{"compound": "vacant O site with NH introduced, near the interface of amorphous SiO2 on amorphous InGaZnO4", "system": "0.8 Å into the amorphous InGaZnO4 from interface 1", "method": "r2SCAN meta-GGA", "remark": "one site in one model; not checked against measurements", "E_bind (>0 = bound) relative to free NH•, charge +1 before and after [eV]": 4.69, "E_bind (>0 = bound) relative to free NH•, charge 0 before and after [eV]": 6.32}
{"compound": "vacant O site with NH introduced, near the interface of amorphous Al2O3 on amorphous InGaZnO4", "system": "2.0 Å into the amorphous Al2O3 from interface 1", "method": "HISS", "remark": "one site in one model; a lower structure may be missing; not checked against measurements", "binding energy with respect to the gas-phase NH radical (positive when bound) for EF at the conduction band edge of amorphous InGaZnO4 [eV]": 5.41}
{"compound": "an O vacancy with added NH near the interface of amorphous HfO2 on amorphous InGa3Zn2O8", "system": "0.7 Å into the amorphous InGa3Zn2O8 from interface 1", "method": "HISS", "remark": "one site in one model; not checked against measurements", "E_bind (>0 = bound) relative to free NH•, charge 0 before and after [eV]": 4.48, "binding energy with respect to the gas-phase NH radical (positive when bound) for EF at the conduction band edge of amorphous InGa3Zn2O8 [eV]": 4.48}
{"compound": "vacant O site with NH introduced, near the interface of amorphous HfO2 on amorphous In2O3", "system": "2.0 Å into the amorphous HfO2 from interface 1", "method": "r2SCAN meta-GGA", "remark": "one site in one model; a lower structure may be missing; the passivant doesn't stay bonded at the defect; includes a wider rearrangement of the stack; not checked against measurements", "E_bind (>0 = bound) relative to free NH•, charge +2 before and after [eV]": 2.48, "energy released on binding a free NH radical with the Fermi level at the top of the amorphous In2O3 valence band [eV]": 4.47, "binding energy with respect to the gas-phase NH radical (positive when bound) for a Fermi level in the middle of the amorphous In2O3 band gap [eV]": 3.34}
{"compound": "vacant O site with NH introduced, near the interface of amorphous Al2O3 on amorphous InGaZn4O7", "system": "0.2 Å into the amorphous Al2O3 from interface 1", "method": "r2SCAN meta-GGA", "remark": "one site in one model; a nearby site is lower; a lower state of another sort isn't counted; a lower structure may be missing; the passivant doesn't stay bonded at the defect; not checked against measurements", "energy released on binding a free NH radical with the Fermi level at the top of the amorphous InGaZn4O7 valence band [eV]": 2.20}
{"compound": "an O vacancy with added NH near the interface of amorphous Al2O3 on bixbyite In2O3(001)", "system": "0.1 Å into the amorphous Al2O3 from interface 1", "method": "r2SCAN meta-GGA", "remark": "one site in one model; a nearby site is lower; a lower state of another sort isn't counted; a lower structure may be missing; not checked against measurements", "binding energy (positive if bound) relative to a free NH radical (Fermi level at the VBM of bixbyite In2O3) [eV]": 0.95, "binding energy (positive if bound) relative to a free NH radical (Fermi level at mid-gap of bixbyite In2O3) [eV]": 1.99, "binding energy (positive if bound) relative to a free NH radical (Fermi level at the CBM of bixbyite In2O3) [eV]": 3.66}
{"compound": "regular Si-Si bond with added NH near the interface of nitrided SiO2 on Si(001)", "system": "1.2 Å into the Si from interface 1", "method": "r2SCAN meta-GGA", "remark": "one site in one model; a lower structure may be missing; not checked against measurements", "E_bind (>0 = bound) relative to free NH•, charge 0 before and after [eV]": 5.07, "binding energy (positive if bound) relative to a free NH radical (Fermi level at the VBM of Si) [eV]": 5.07, "binding energy (positive if bound) relative to a free NH radical (Fermi level at mid-gap of Si) [eV]": 5.07, "binding energy (positive if bound) relative to a free NH radical (Fermi level at the CBM of Si) [eV]": 5.07}
{"compound": "O vacancy with added NH near the interface of Si4O5N2 on Si(001)", "system": "0.3 Å into the amorphous Si4O5N2 from interface 1", "method": "r2SCAN meta-GGA", "remark": "one site in one model; not checked against measurements", "E_bind (>0 = bound) relative to free NH•, charge 0 before and after [eV]": 5.65, "binding energy (positive if bound) relative to a free NH radical (Fermi level at the VBM of Si) [eV]": 5.65, "binding energy (positive if bound) relative to a free NH radical (Fermi level at mid-gap of Si) [eV]": 5.65, "binding energy (positive if bound) relative to a free NH radical (Fermi level at the CBM of Si) [eV]": 5.65}
{"compound": "vacant O site with NH introduced, near the interface of amorphous HfO2 on amorphous In3GaZn2O8", "system": "0.5 Å into the amorphous In3GaZn2O8 from interface 1", "method": "HISS", "remark": "one site in one model; a lower structure may be missing; not checked against measurements", "binding energy with respect to the gas-phase NH radical (positive when bound) for a Fermi level in the middle of the amorphous In3GaZn2O8 band gap [eV]": 3.26}
{"compound": "vacant O site with NH introduced, near the interface of amorphous HfO2 on amorphous InGaZn4O7", "system": "0.2 Å into the amorphous HfO2 from interface 1", "method": "HSE06 hybrid DFT", "remark": "one site in one model; the defect moves or rebonds away from this site; a lower structure may be missing; the passivant doesn't stay bonded at the defect; includes a wider rearrangement of the stack; not checked against measurements", "energy released on binding a free NH radical with the Fermi level at the top of the amorphous InGaZn4O7 valence band [eV]": 4.09, "binding energy with respect to the gas-phase NH radical (positive when bound) for a Fermi level in the middle of the amorphous InGaZn4O7 band gap [eV]": 1.79}
{"compound": "vacant O site with NH introduced, near the interface of amorphous Al2O3 on amorphous In3GaZn2O8", "system": "0.4 Å into the amorphous Al2O3 from interface 1", "method": "HSE06 hybrid DFT", "remark": "one site in one model; a lower structure may be missing; not checked against measurements", "energy released on binding a free NH radical with the Fermi level at the top of the amorphous In3GaZn2O8 valence band [eV]": -1.79, "binding energy with respect to the gas-phase NH radical (positive when bound) for a Fermi level in the middle of the amorphous In3GaZn2O8 band gap [eV]": 0.48, "binding energy with respect to the gas-phase NH radical (positive when bound) for EF at the conduction band edge of amorphous In3GaZn2O8 [eV]": 2.74}